First-principles data

- Pt: WC density of states within about 0.2 eV of the Fermi energy 1.841 states/eV per atom, average Fermi velocity 4.171 10⁵ m/s
- Nb2BiS6 [C2/m], -1.5% biaxial strain in the (001) plane, other dimensions held: r2SCAN-L density of states within about 0.2 eV of the Fermi energy 0.154 states/eV per atom
- ZnTi2Zr2 [Cmmm]: r2SCAN density of states within about 0.2 eV of the Fermi energy 1.150 states/eV per atom, shear modulus (VRH average) 36.49 GPa, polycrystalline Young's modulus (Hill) 97.80 GPa, ν_VRH 0.340, aggregate compressional wave velocity V_P 5.014 km/s, shear sound speed (polycrystalline) 2.468 km/s
- MnCrAs2 [Pmn21], +1% biaxial strain in the (100) plane: PBEsol density of states within about 0.2 eV of the Fermi energy 0.479 states/eV per atom, spin polarisation in the vicinity of the Fermi level -33.38 %, largest atomic spin magnetic moment 2.121 μ_B, strain energy E_s 2.305 meV/atom, mean in-plane stress σ_∥ (positive = tensile) 2.764 GPa
- Al5Ni3Pt2 [C2/m], +3% biaxial strain in the (001) plane: r2SCAN density of states within about 0.2 eV of the Fermi energy 0.378 states/eV per atom, strain energy E_s 22.38 meV/atom, mean in-plane stress σ_∥ (positive = tensile) 8.850 GPa
- NiCo4Ru2 [R3m]: r2SCAN density of states within about 0.2 eV of the Fermi energy 1.022 states/eV per atom, spin polarisation in the vicinity of the Fermi level -26.00 %, largest atomic spin magnetic moment 1.931 μ_B
- NbTaZr [P3m1]: sX-LDA density of states within about 0.2 eV of the Fermi energy 1.161 states/eV per atom, average Fermi velocity 3.423 10⁵ m/s
- HfTiTe4 [P2/m]: r2SCAN+D3(BJ) density of states within about 0.2 eV of the Fermi energy 0.304 states/eV per atom, total energy with respect to the P2/c structure 0.610 meV/atom
- Ga3InCo2Y4 [Cm], -1.5% uniaxial strain along [010]: LDA density of states within about 0.2 eV of the Fermi energy 0.837 states/eV per atom
- Co2Al3 [I4/mmm], at 3 GPa: BLYP density of states within about 0.2 eV of the Fermi energy 0.453 states/eV per atom, spin polarisation in the vicinity of the Fermi level -3.23 %, largest atomic spin magnetic moment 0.513 μ_B
- W4IrPt3 [Fmm2], +1.6% uniaxial strain along [010], other dimensions held: r2SCAN density of states within about 0.2 eV of the Fermi energy 0.523 states/eV per atom, strain energy E_s 7.651 meV/atom, uniaxial stress (tension positive) 9.878 GPa
- HgCd2SnS4 [Cmmm], on the lattice of HgPb2SnS4: TASK density of states within about 0.2 eV of the Fermi energy 0.133 states/eV per atom